Computed values

formula & space group & method & remark & mixing energy relative to La₃ZnN and La₃MnN in the P4/mmm structure [meV/atom] \\
\hline
tetragonal La₆MnN₂Zn & I4/mmm & MACE-MPA-0 (machine-learned potential) & doubtful: the cell and its end members may not have kept one structure & -0.562 \\